Li6PbI8 (Fm-3m); r2SCAN+rVV10 shifted to the HSE06 gap; optical absorption edge at 10 μm⁻¹ (direct transitions only) 4.15 eV; α_dir(589 nm) 0.00 per μm; photovoltaic efficiency limit of a 0.5 μm film from direct optical transitions 0.0 %
Mn5LaSr4O15 (C2/m); r2SCAN+U shifted to the HSE06 gap; optical absorption edge at 10 μm⁻¹ (direct transitions only) 0.98 eV; photovoltaic efficiency limit of a 0.5 μm film from direct optical transitions 22.9 %
NaPtO5S (C2/c); r2SCAN shifted to the HSE06 gap; optical absorption edge at 10 μm⁻¹ (direct transitions only) 1.49 eV; photovoltaic efficiency limit of a 0.5 μm film from direct optical transitions 32.1 %
CdPbRb2F6 (Fm-3m); r2SCAN shifted to the HSE06 gap; optical absorption edge at 10 μm⁻¹ (direct transitions only) 5.71 eV; α_dir(589 nm) 0.00 per μm; photovoltaic efficiency limit of a 0.5 μm film from direct optical transitions 0.0 %
Cs2LiSmBr6 (Fm-3m); r2SCAN+rVV10 shifted to the HSE06 gap; optical absorption edge at 10 μm⁻¹ (direct transitions only) 5.52 eV; α_dir(589 nm) 0.00 per μm; photovoltaic efficiency limit of a 0.5 μm film from direct optical transitions 0.0 %
elpasolite cesium sodium scandium chloride; r2SCAN+rVV10 shifted to the HSE06 gap; optical absorption edge at 10 μm⁻¹ (direct transitions only) 5.83 eV; α_dir(589 nm) 0.00 per μm; photovoltaic efficiency limit of a 0.5 μm film from direct optical transitions 0.0 %
Y3Ga3Cr2O12 (Ia-3d); r2SCAN+U shifted to the HSE06 gap; optical absorption edge at 10 μm⁻¹ (direct transitions only) 6.27 eV; α_dir(589 nm) 0.00 per μm; photovoltaic efficiency limit of a 0.5 μm film from direct optical transitions 0.0 %
ZnMgRb2F6 (Fm-3m); r2SCAN shifted to the HSE06 gap; optical absorption edge at 10 μm⁻¹ (direct transitions only) 9.27 eV; α_dir(589 nm) 0.00 per μm; photovoltaic efficiency limit of a 0.5 μm film from direct optical transitions 0.0 %
Er2MgS4 (Fd-3m); r2SCAN shifted to the HSE06 gap; optical absorption edge at 10 μm⁻¹ (direct transitions only) 3.94 eV; α_dir(589 nm) 0.00 per μm; photovoltaic efficiency limit of a 0.5 μm film from direct optical transitions 1.2 %
Fe5Sm3O12 (Ia-3d); r2SCAN+U shifted to the HSE06 gap; optical absorption edge at 10 μm⁻¹ (direct transitions only) 4.15 eV; α_dir(589 nm) 0.00 per μm; photovoltaic efficiency limit of a 0.5 μm film from direct optical transitions 0.2 %
ZrCa6S8 (Fm-3m); r2SCAN shifted to the HSE06 gap; optical absorption edge at 10 μm⁻¹ (direct transitions only) 3.69 eV; α_dir(589 nm) 0.00 per μm; photovoltaic efficiency limit of a 0.5 μm film from direct optical transitions 3.0 %
SrCrAtO6 (P312); r2SCAN shifted to the HSE06 gap; optical absorption edge at 10 μm⁻¹ (direct transitions only) 1.56 eV; photovoltaic efficiency limit of a 0.5 μm film from direct optical transitions 28.8 %
Cs2TlWCl6 (Fm-3m); r2SCAN+U+rVV10 shifted to the HSE06 gap; optical absorption edge at 10 μm⁻¹ (direct transitions only) 3.93 eV; α_dir(589 nm) 0.00 per μm; photovoltaic efficiency limit of a 0.5 μm film from direct optical transitions 1.8 %
Pa2BaN4 (Fd-3m); r2SCAN shifted to the HSE06 gap; optical absorption edge at 10 μm⁻¹ (direct transitions only) 3.74 eV; α_dir(589 nm) 0.00 per μm; photovoltaic efficiency limit of a 0.5 μm film from direct optical transitions 0.7 %
PuBa2NaO6 (Fm-3m); r2SCAN shifted to the HSE06 gap; optical absorption edge at 10 μm⁻¹ (direct transitions only) 3.61 eV; α_dir(589 nm) 0.00 per μm; photovoltaic efficiency limit of a 0.5 μm film from direct optical transitions 1.2 %
K4PbU3O12 (Im-3m); r2SCAN shifted to the HSE06 gap; optical absorption edge at 10 μm⁻¹ (direct transitions only) 4.22 eV; α_dir(589 nm) 0.00 per μm; photovoltaic efficiency limit of a 0.5 μm film from direct optical transitions 0.0 %